baddeleyite-type HfO2, Ni replacing Hf, in its lowest form at each charge by DD-r2SCAN (remark: the spin is unsure; the supercell may bias an open shell's anisotropy; not checked against measurements) => minimum principal component of the elastic dipole tensor for q = 0 (positive = expansive) -10.5 eV, intermediate principal elastic dipole component, charge 0 (sign convention: positive = expansive) -1.9 eV, P_1 in the 0 charge state (elastic dipole principal values ordered P_1 ≥ P_2 ≥ P_3, positive for dilatation of the crystal) 3.4 eV
beta-Ga2O3 (C2/m, #12), Bi replacing Ga, in its lowest form at each charge by r²SCAN (remark: the supercell may bias an open shell's anisotropy; not checked against measurements) => lowest principal value of the elastic dipole tensor for q = +1, E_F = E_VBM (positive = expansive) 13.8 eV, middle principal elastic dipole moment at charge +1, Fermi level at VBM (sign convention: positive expands the crystal) 15.3 eV, maximum eigenvalue of the elastic dipole tensor P_ij for q = +1 and E_F = E_VBM (positive = expansive) 18.3 eV
diamond-cubic Ge (Fd-3m), interstitial F next to interstitial O, in its lowest form at each charge by r²SCAN => lowest principal value of the elastic dipole tensor for q = +1, E_F = E_VBM (positive = expansive) 7.6 eV, middle principal elastic dipole moment at charge +1, Fermi level at VBM (sign convention: positive expands the crystal) 12.0 eV, maximum eigenvalue of the elastic dipole tensor P_ij for q = +1 and E_F = E_VBM (positive = expansive) 15.0 eV
β-Si3N4, Ag interstitial defect, in its lowest form at each charge by HSE (remark: not checked against measurements) => lowest principal value of the elastic dipole tensor for q = +1, E_F = E_VBM (positive = expansive) 1.6 eV, middle principal elastic dipole moment at charge +1, Fermi level at VBM (sign convention: positive expands the crystal) 8.7 eV, maximum eigenvalue of the elastic dipole tensor P_ij for q = +1 and E_F = E_VBM (positive = expansive) 8.7 eV
alpha-Ti, Si-vacancy complex (Si_{Ti}–V_{Ti}), in the lowest form on its migration path by GGA-PBEsol (remark: a rival form or path lies close; this method missed its lab check) => lowest principal value of the force dipole tensor (positive when it dilates the crystal) -12.6 eV, second-largest principal component of the elastic dipole tensor (positive if the defect expands the lattice) -10.4 eV, largest principal value of the elastic dipole tensor (positive for lattice expansion) -7.2 eV
Ru, Mg substitutional by GGA-PBEsol (remark: this method missed its lab check) => lowest principal value of the force dipole tensor (positive when it dilates the crystal) 3.8 eV, second-largest principal component of the elastic dipole tensor (positive if the defect expands the lattice) 3.8 eV, largest principal value of the elastic dipole tensor (positive for lattice expansion) 8.2 eV
magnesium oxide MgO, H–H complex (H_{i}–H_{i}), in its lowest form at each charge by DD-r2SCAN (remark: not checked against measurements) => minimum principal component of the elastic dipole tensor for q = 0 (positive = expansive) 11.7 eV, intermediate principal elastic dipole component, charge 0 (sign convention: positive = expansive) 11.7 eV, P_1 in the 0 charge state (elastic dipole principal values ordered P_1 ≥ P_2 ≥ P_3, positive for dilatation of the crystal) 19.5 eV
monoclinic hafnium zirconium oxide HfZrO4 (Pc, #7), Al–N complex (Al_{Hf}–N_{O}), an ordered alloy, in its lowest form at each charge by DD-r2SCAN (remark: the supercell may bias an open shell's anisotropy; not checked against measurements) => lowest principal value of the elastic dipole tensor for q = +3, E_F = E_VBM (positive = expansive) -1.4 eV, middle principal elastic dipole moment at charge +3, Fermi level at VBM (sign convention: positive expands the crystal) 2.3 eV, maximum eigenvalue of the elastic dipole tensor P_ij for q = +3 and E_F = E_VBM (positive = expansive) 7.7 eV
α-quartz SiO2, oxygen divacancy (V_{O}–V_{O}), in its lowest form at each charge by r²SCAN (remark: the supercell may bias an open shell's anisotropy; not checked against measurements) => lowest principal value of the elastic dipole tensor for q = -1, E_F = E_VBM (positive = expansive) -6.3 eV, middle principal elastic dipole moment at charge -1, Fermi level at VBM (sign convention: positive expands the crystal) -1.3 eV, maximum eigenvalue of the elastic dipole tensor P_ij for q = -1 and E_F = E_VBM (positive = expansive) 0.7 eV
monoclinic indium gallium zinc oxide InGaZnO4 (P2/m, #10), Al–F complex (Al_{Ga}–F_{i}), with its cations ordered, in its lowest form at each charge by HSE (remark: the supercell may bias an open shell's anisotropy; not checked against measurements) => minimum principal component of the elastic dipole tensor for q = 0 (positive = expansive) 3.1 eV, intermediate principal elastic dipole component, charge 0 (sign convention: positive = expansive) 10.9 eV, P_1 in the 0 charge state (elastic dipole principal values ordered P_1 ≥ P_2 ≥ P_3, positive for dilatation of the crystal) 12.9 eV
MnP-type NiSi, H interstitial defect, in the lowest form on its migration path by GGA-PBEsol (remark: not checked against measurements) => lowest principal value of the force dipole tensor (positive when it dilates the crystal) 2.3 eV, second-largest principal component of the elastic dipole tensor (positive if the defect expands the lattice) 3.9 eV, largest principal value of the elastic dipole tensor (positive for lattice expansion) 4.8 eV
4H-SiC, C–H complex (C_{Si}–H_{i}), in its lowest form at each charge by HSE (remark: not checked against measurements) => minimum principal component of the elastic dipole tensor for q = 0 (positive = expansive) -13.0 eV, intermediate principal elastic dipole component, charge 0 (sign convention: positive = expansive) -10.9 eV, P_1 in the 0 charge state (elastic dipole principal values ordered P_1 ≥ P_2 ≥ P_3, positive for dilatation of the crystal) 11.5 eV